Computed values

Within r2SCAN+rVV10, the reaction Si-C + H2S → Si-SH + H-C of one molecule with one Si-C bond in SiOCN glass (H atomic fraction 11%, model stoichiometry Si40O40N18C10H14) (at one 2.03 Å bond picked for a low transition state, with the attacked Si bonded to 1 O, 1 N and 2 C, and the leaving C to 4 Si at angles of 99°, 115° and 116° to the bond, with the molecule beside it, before it reacts) (remark: the glass is a bond-switching model) is found to have an internuclear distance r between the attacked silicon and the leaving carbon of 2.02 angstrom, a Si–S distance (attacked atom to the molecule's S) of 4.05 angstrom, a separation between the incoming molecule's S and the transferred H of 1.34 angstrom and a C···H distance (leaving atom to transferred atom) of 3.70 angstrom. Within r2SCAN+rVV10, the reaction Si-C + HBr → Si-Br + H-C of one molecule with one Si-C bond in amorphous silicon oxycarbide with 9% C and no H (modelled as Si42C10O64) (at one 1.85 Å bond picked as typical, with the attacked Si bonded to 3 O and 1 C, and the leaving C to 4 Si at angles of 106°, 114° and 122° to the bond, in the product) (remark: the glass is a bond-switching model) is found to have an internuclear distance r between the attacked silicon and the leaving carbon of 3.62 angstrom, a Si–Br distance (attacked atom to the molecule's Br) of 2.18 angstrom, a separation between the incoming molecule's Br and the transferred H of 4.58 angstrom and a C···H distance (leaving atom to transferred atom) of 1.08 angstrom.